First-principles data

* Zr3SnN (Cmcm), O-on-N substitution (ON), 1 in 6: r2SCAN substitution energy -1.41 eV
* La3SnO2 (I4/mmm), N substituting for O, 1 in 10: HSE06 substitution energy 2.70 eV
* TiNb6Ga (Amm2), Hf-on-Ti substitution (HfTi), 1 in 4: SOGGA (remark: doubtful: it includes the strain energy of another functional's geometry) substitution energy 0.17 eV
* GaAl3Sb4 (Pmm2), As substituting for Sb (next to 3 Al and 1 Ga), 1 in 16: r2SCAN+D3(BJ)-ATM substitution energy -0.49 eV
* CaY3Al8 (R3m), Ga substituting for Al (site 3 of 4), 1 in 32: PET-OMat-S (machine-learned potential) substitution energy -0.11 eV
* Hf3Ge2 (P4/mbm), Sn-on-Hf substitution (SnHf) (4-fold site), 1 in 18: r2SCAN substitution energy 2.06 eV
* Te (P212121), Bi substituting for Te (site 2 of 4), 1 in 32: LDA (remark: doubtful: it includes the strain energy of another functional's geometry) substitution energy 0.09 eV
* SrAuSi (P-6m2), Pb-on-Si substitution (PbSi), 1 in 8: HSE06 (remark: doubtful: it includes the strain energy of another functional's geometry) substitution energy 0.09 eV
* BaLa2RuO6 (R-3), Lu-on-La substitution (LuLa), 1 in 8: HSE06 (remark: doubtful: it includes the strain energy of another functional's geometry) substitution energy 0.18 eV
* SnGe5C2 (Cm), B-on-C substitution (BC) (next to 4 Ge), 1 in 8: LDA (remark: doubtful: it includes the strain energy of another functional's geometry) substitution energy -1.47 eV
* C15 PuIr2, La-on-Pu substitution (LaPu), 1 in 8: SevenNet-l3i5 (machine-learned potential) substitution energy 0.03 eV
* lithium azide (LiN3) (R-3m), O-on-N substitution (ON) (1-fold site), 1 in 24: r2SCAN (remark: doubtful: the cell's symmetry or starting geometry may have kept it from a lower structure) substitution energy 0.96 eV
* stibnite Sb2S3 (Pnma), W substituting for Sb (5-fold site), 1 in 16: r2SCAN (remark: doubtful: it includes the strain energy of another functional's geometry) substitution energy 1.00 eV
* WGe2 (I4/mmm), Cu substituting for Ge, 1 in 18: HSE06 (remark: doubtful: it includes the strain energy of another functional's geometry) substitution energy 0.78 eV
* Sr2Cu3O5 (Cmmm), Ag-on-Sr substitution (AgSr), 1 in 8: HSE06 (remark: doubtful: the cells may differ in a second way, such as a distortion that only some of them made, so their differences needn't come from the stated change) substitution energy 6.39 eV
* A15 IrNb3, substitutional Bi on the Ir site, site fraction 1/8: SevenNet-0 (machine-learned potential) substitution energy 2.38 eV